formula	space group	system	theory	result	experimental value
cubic Ta$_3$Sb	#223	substitutional Pb impurity at the Sb site, substitution level 1/8	PBE	lattice constant a 5.309 Å; mean distance from the doped site to its 12 nearest neighbours 2.996 Å; change in volume per atom 0.522 %	-
Ge2CO2	I-4m2	-	PBE+D3(BJ)	lattice constant a 3.139 Å; lattice constant c 12.44 Å; density 5.128 g/cm³; mean distance to the nearest neighbour 1.854 Å; mean spacing of the layers 6.220 Å	-
orthorhombic SiC	#44	substitutional N impurity at the C site, 1-in-16 doping, with +2.25% equibiaxial strain parallel to (110)	PBE	lattice constant a 3.065 Å; lattice constant b 3.166 Å; lattice constant c 4.478 Å; mean distance from the doped site to its 4 nearest neighbours 1.960 Å; change in volume per atom -0.469 %	-
cubic BaHg	#221	-	PBEsol	lattice constant a 4.084 Å	a = 4.133 Å (CsCl type)
trigonal ordered Mg$_{0.5}$Zn$_{0.5}$S$_{0.5}$Se$_{0.5}$	#156	substitutional Te impurity at the Se site, substitution level 1/9	PBEsol	lattice constant a 4.022 Å; lattice constant c 6.522 Å; mean distance from the doped site to its 4 nearest neighbours 2.639 Å; change in volume per atom 1.334 %	-
monoclinic Ca$_2$Ti$_2$MnO$_8$	#12	-	PBEsol	lattice constant a 11.03 Å; lattice constant b 6.027 Å; lattice constant c 4.921 Å	-
Pb2SnSe3	P-3m1	Cl substituting for Se (next to 6 Pb), 1 in 12	r2SCAN	lattice constant a 4.340 Å; lattice constant c 10.63 Å; mean distance from the doped site to its 6 nearest neighbours 3.156 Å; change in volume per atom 0.403 %	-
trigonal Ga$_2$AlN$_3$	#156	substitutional Sn impurity at the Ga site (site 3 of 4), substitution level 1/16	LDA	lattice constant a 3.148 Å; lattice constant c 15.37 Å; mean distance from the doped site to its 4 nearest neighbours 2.070 Å; change in volume per atom 1.996 %	-
monoclinic ordered Hf$_{1.5}$Zr$_{1.5}$N$_2$	#8	substitutional O impurity at the N site (site 4 of 4), O doping level: 12.5%	PBEsol	lattice constant a 15.65 Å; lattice constant b 3.215 Å; lattice constant c 5.566 Å; mean distance from the doped site to its 6 nearest neighbours 2.307 Å; change in volume per atom 0.121 %	-
monoclinic ordered In$_{0.25}$Ga$_{0.25}$Al$_{0.5}$P	#8	substitutional Si impurity at the Al site (site 2 of 4), Si doping level: 12.5%	PBE	lattice constant a 14.65 Å; lattice constant b 3.994 Å; lattice constant c 13.62 Å; mean distance from the doped site to its 4 nearest neighbours 2.321 Å; change in volume per atom -0.457 %	-
Al2SbP	R3m	-	PBEsol	lattice constant a 4.102 Å; lattice constant c 20.22 Å; density 3.495 g/cm³; mean distance to the nearest neighbour 2.449 Å; shortest distance between two atoms 2.374 Å	-
CuAu-ordered Al$_{0.5}$Ga$_{0.5}$N	-	substitutional Si impurity at the Al site, substitution level 1/8	PBEsol	lattice constant a 3.134 Å; lattice constant c 4.432 Å; mean distance from the doped site to its 4 nearest neighbours 1.783 Å; change in volume per atom -0.336 %	-
monoclinic FeCoPtNi	#6	-	PBEsol	lattice constant a 6.995 Å; lattice constant b 2.613 Å; lattice constant c 8.569 Å; density 12.84 g/cm³; mean distance to the nearest neighbour 2.486 Å; β of the conventional cell 114.0 °	-
cubic YHg	#221	-	PBE	lattice constant a 3.726 Å; density 9.292 g/cm³; mean distance to the nearest neighbour 3.227 Å; mean distance from Hg to its 8 nearest neighbours 3.227 Å	a = 3.677 Å (CsCl type)
PtCu3	C2/m	-	PBEsol	lattice constant a 8.550 Å; lattice constant b 2.715 Å; lattice constant c 4.371 Å; density 12.95 g/cm³; mean distance to the nearest neighbour 2.540 Å; β of the conventional cell 102.9 °	-
trigonal ordered Mg$_2$Ge$_{0.5}$Si$_{0.5}$O$_4$	#156	substitutional Sb impurity at the Mg site (site 2 of 2), substitution level 1/8	PBE	lattice constant a 6.211 Å; lattice constant c 4.938 Å; mean distance from the doped site to its 6 nearest neighbours 2.360 Å; change in volume per atom 6.512 %	-
rhombohedral BiSbTe$_3$	#160	substitutional Ti impurity at the Bi site, substitution level 1/7	PBE+D3(BJ)	lattice constant a 4.308 Å; lattice constant c 29.90 Å; mean distance from the doped site to its 6 nearest neighbours 2.851 Å; change in volume per atom -1.359 %	-
rhombohedral Ge$_2$SiC	#160	substitutional Ga impurity at the Si site, substitution level 1/7	LDA	lattice constant a 3.508 Å; lattice constant c 18.05 Å; mean distance from the doped site to its 4 nearest neighbours 2.315 Å; change in volume per atom -0.316 %	-
monoclinic Ni$_3$Al$_4$	#12	-	PBEsol	lattice constant a 11.24 Å; lattice constant b 3.843 Å; lattice constant c 4.770 Å; density 4.810 g/cm³; mean distance to the nearest neighbour 2.394 Å; β of the conventional cell 107.9 °	-
trigonal In$_3$P$_2$As	#156	-	PBEsol	lattice constant a 4.204 Å; lattice constant c 10.29 Å	-
scheelite-type HfSiO4	I41/a	-	PBE	lattice constant a 4.747 Å; lattice constant c 10.52 Å; density 7.583 g/cm³; mean distance to the nearest neighbour 1.745 Å; shortest distance between two atoms 1.667 Å	a = 4.719, c = 10.433 Å (scheelite type), density 7.76 g/cm³ (scheelite type)
rhombohedral In$_6$N$_5$As	#146	substitutional Ti impurity at the In site (site 1 of 4), Ti doping level: 16.7%	r2SCAN	lattice constant a 6.383 Å; lattice constant c 17.30 Å; mean distance from the doped site to its 4 nearest neighbours 1.969 Å; change in volume per atom -2.147 %	-
hexagonal PbZnTe$_2$	#186	-	PBE+D3(BJ)	lattice constant a 4.332 Å; lattice constant c 16.72 Å; density 6.449 g/cm³; mean distance to the nearest neighbour 2.761 Å; mean spacing of the layers 8.362 Å	-
orthorhombic LiBC$_5$	#38	-	PBE	lattice constant a 3.861 Å; lattice constant b 7.646 Å; lattice constant c 4.429 Å	-
monoclinic Sb$_2$S$_3$	#12	-	PBE+D3(BJ)	lattice constant a 14.01 Å; lattice constant b 3.796 Å; lattice constant c 9.005 Å; density 4.735 g/cm³; mean distance to the nearest neighbour 2.514 Å; β of the conventional cell 95.67 °	Sb2S3 (stibnite, Pnma): density 4.56 g/cm³
Heusler TiAlRu$_2$	-	-	PBEsol	lattice constant a 6.024 Å; density 8.417 g/cm³; mean distance to the nearest neighbour 2.608 Å; shortest distance between two atoms 2.608 Å	-
hexagonal LaRu$_3$B$_2$	#191	substitutional Y impurity at the La site, Y doping level: 25%	PBE	lattice constant a 5.579 Å; lattice constant c 3.027 Å; mean distance from the doped site to its 20 nearest neighbours 3.168 Å; change in volume per atom -0.843 %	-
trigonal Ge$_3$C	#164	substitutional As impurity at the Ge site (next to 4 Ge), substitution level 1/24	PBE	lattice constant a 3.668 Å; lattice constant c 12.29 Å; mean distance from the doped site to its 4 nearest neighbours 2.439 Å; change in volume per atom 0.626 %	-
Re2MoO9	Cmmm	F substituting for O (site 3 of 4), 11.1% F	PBEsol	lattice constant a 7.331 Å; lattice constant b 12.75 Å; lattice constant c 3.829 Å; mean distance from the doped site to its 2 nearest neighbours 1.914 Å; change in volume per atom 1.124 %	-
PdNiGe	P4/nmm	-	PBEsol	lattice constant a 3.583 Å; lattice constant c 6.209 Å	a = 3.595, c = 6.272 Å (PbFCl type, X-ray diffraction)
tetragonal HfNbO4	P-4m2, no. 115	Sb substituting for Nb, substitution level 1/4	PBEsol	lattice constant a 3.587 Å; lattice constant c 5.115 Å; mean distance from the doped site to its 8 nearest neighbours 2.356 Å; change in volume per atom 4.112 %	-
YSc2InN4	I4/mmm	-	r2SCAN	lattice constant a 4.674 Å; lattice constant c 9.267 Å	-